{"formula": "zircon-type hafnium orthosilicate", "case": "N incorporated on the O sublattice paired with B incorporated on the Si sublattice (NO–BSi), global-minimum configuration found for each charge state", "xc": "r²SCAN", "remark": "the pair may not be bound; not checked against measurements", "transition level above valence band (-1/-2) [eV]": 2.70, "pressure coefficient of the transition level's height above the valence band (-1/-2) [meV/GPa]": 13, "pressure coefficient of the transition level's depth below the conduction band (-1/-2) [meV/GPa]": 11}
{"formula": "inverse spinel zinc orthostannate", "sg": "P4122", "case": "As incorporated on the O sublattice (AsO), at the 8d position surrounded by 3 Zn and 1 Sn atoms at 2.04 Å on average", "xc": "HSE06", "remark": "a lower state may be missing; the host's gap may be too narrow; not checked against measurements", "transition level above valence band (+1/0) [eV]": 2.33, "transition level below conduction band (+1/0) [eV]": 0.98, "transition level above valence band (0/-1) [eV]": 2.91, "transition level below conduction band (0/-1) [eV]": 0.40}
{"formula": "aluminum nitride", "case": "S incorporated on the N sublattice paired with Ge incorporated on the Al sublattice (SN–GeAl), global-minimum configuration found for each charge state", "xc": "DD-r2SCAN", "remark": "not checked against measurements", "transition level above valence band (0/-1) [eV]": 5.82, "pressure coefficient of the transition level's height above the valence band (0/-1) [meV/GPa]": 29, "pressure coefficient of the transition level's depth below the conduction band (0/-1) [meV/GPa]": 15}
{"formula": "zinc-blende GaAs", "sg": "F-43m", "case": "Ga on As's site next to Mg on Ga's site, in its lowest form at each charge", "xc": "r²SCAN", "transition level above valence band (0/-1) [eV]": 0.14, "pressure coefficient of the transition level's height above the valence band (0/-1) [meV/GPa]": -6, "pressure coefficient of the transition level's depth below the conduction band (0/-1) [meV/GPa]": 117}
{"formula": "4H-SiC", "sg": "P63mc", "case": "Ge on Si's site next to a vacancy of C, in its lowest form at each charge", "xc": "DD-r2SCAN", "remark": "not checked against measurements", "transition level above valence band (+2/+1) [eV]": 1.76, "pressure coefficient of the transition level's height above the valence band (+2/+1) [meV/GPa]": -5, "pressure coefficient of the transition level's depth below the conduction band (+2/+1) [meV/GPa]": 8}
{"formula": "isolated Ni atom dissolved in a-SiOC (9% C, no H)", "case": "averaged over the lowest-energy site in each cell", "xc": "DD-PBE0 on r2SCAN geometries", "remark": "not checked against measurements; the glass is a bond-switching model", "transition level above valence band (+2/+1) [eV]": 2.97, "transition level above valence band (+1/-1) [eV]": 4.81}
{"formula": "HfZrO4", "sg": "P21", "case": "Pt on Hf's site, an ordered alloy", "xc": "HSE06", "remark": "spin-orbit coupling matters here, and is left out; less sure for a partly filled d or f shell; the host's gap may be too narrow", "transition level above valence band (+1/0) [eV]": 1.07, "transition level below conduction band (+1/0) [eV]": 4.67, "transition level above valence band (-2/-4) [eV]": 4.11, "transition level below conduction band (-2/-4) [eV]": 1.63}
{"formula": "silicon", "case": "substitutional S impurity paired with a substitutional C impurity (SSi–CSi), N↑ − N↓ equivalent to 1 μB at q = +1 and 0 μB at q = 0", "xc": "DD-r2SCAN", "transition level above valence band (+1/0) [eV]": 0.43, "transition level below conduction band (+1/0) [eV]": 0.72}